crystal; space group; system; functional; remark; ΔEB(Zr 3d) relative to the perfect crystal [eV]
monoclinic ZrO2; P21/c; Cl on O's site next to interstitial H, charge +2, on the O site with 3 Zr at 2.05 to 2.16 Å, atom: Zr with 6 O at 2.04 to 2.27 Å and 1 Cl at 2.68 Å, 2.7 Å from the defect; PBEsol ΔSCF on r2SCAN geometries; such values missed their lab check, which had only other elements; 0.49